We ran DFT (r2SCAN) on NaLiTiCrSe4 [P2] (2 + 2 superlattice) and found that its spin polarization P close to the Fermi level is 97.16 % and its largest local spin magnetic moment μ_spin is 3.322 μ_B.
We ran DFT (r2SCAN) on NdReGe [P4/nmm] and found that its spin polarization P close to the Fermi level is 45.31 % and its largest local spin magnetic moment μ_spin is 2.959 μ_B.
When HfTiBr6 [P-31m] is calculated with rev-vdW-DF2 (remark: doubtful: the k-mesh, or the interpolation on it, may be too coarse), the spin polarization P close to the Fermi level is 50.60 % and the largest local spin magnetic moment μ_spin is 0.510 μ_B.
When a 2D slab of Mn2Ga2Se5 (two stacked monolayers, same orientation, selenium above deeper-lying selenium) is calculated with rVV10 (remark: doubtful), the spin polarization P close to the Fermi level is -0.86 %.